formula; symmetry; system; functional; result; measured
HfTe2; P-3m1; neutral tellurium self-interstitial, 27-atom cell; r²SCAN+rVV10; DOS within ~0.4 eV of EF 0.314 states/eV per atom; -
CoFe; P21/m; -; GGA-PBEsol; "DOS within ~0.4 eV of EF 0.955 states/eV per atom; spin polarisation near the Fermi level -54.01 %; max. atomic spin moment ms 2.545 Bohr magnetons"; CoFe (CuZn type, Pm-3m): ordered moment 3 μB (for Fe, ordered state)
SrMgInAg; I4/mmm; -; AM05; DOS within ~0.4 eV of EF 0.483 states/eV per atom; -
TiPtSe4; P-3m1; -; rVV10; DOS within ~0.4 eV of EF 0.313 states/eV per atom; -
TaNbTiN3; P3; neutral antisite tantalum on the titanium sublattice, 36-atom cell; GGA-PBEsol; DOS within ~0.4 eV of EF 0.212 states/eV per atom; -
Ag2MnSiO4; P-3m1; substitutional lead impurity at the silver site, under +3% of biaxial strain in the (0001) plane (on the ordered crystal's own axes), 25% Pb; r²SCAN+rVV10; "DOS within ~0.4 eV of EF 0.239 states/eV per atom; spin polarisation near the Fermi level -9.98 %; total magnetic moment per cell 6.046 Bohr magnetons; max. atomic spin moment ms 3.139 Bohr magnetons"; -
Hf2ZrMoPb2; C2/m; neutral antisite lead on the hafnium sublattice, 36-atom cell; r²SCAN; DOS within ~0.4 eV of EF 0.589 states/eV per atom; -
HfTa2NbC4; Cmmm; substitutional zirconium impurity at the tantalum site, 12.5% Zr; GGA-PBEsol; DOS within ~0.4 eV of EF 0.306 states/eV per atom; -
YGa2; P6/mmm; -; r²SCAN; DOS within ~0.4 eV of EF 0.359 states/eV per atom; -
cubic NbN; -; -; GGA-PBE; DOS within ~0.4 eV of EF 0.445 states/eV per atom; -
Ni4GeSi3; R3; -; r²SCAN+rVV10; DOS within ~0.4 eV of EF 0.381 states/eV per atom; -
TiRuNiAl; P4mm; substitutional scandium impurity at the titanium site, 12.5% Sc; GGA-PBEsol; DOS within ~0.4 eV of EF 0.418 states/eV per atom; -
La3Sc; Imm2; -; r²SCAN; DOS within ~0.4 eV of EF 1.592 states/eV per atom; -
HfZrTiN3; P3m1; neutral N vacancy (next to 3 Hf and 3 Ti), 24-atom cell; optB88-vdW; DOS within ~0.4 eV of EF 0.387 states/eV per atom; -
Zr10Al6O; P-31m; neutral Al interstitial, 34-atom cell; GGA-PBE; DOS within ~0.4 eV of EF 0.831 states/eV per atom; -
Si8Ge6SnC; Cm; -; GGA-PBEsol; "DOS within ~0.4 eV of EF 0.118 states/eV per atom; mixing energy relative to Si4Ge3Sn and Si4Ge3C in the Pm structure 20.52 meV/atom"; -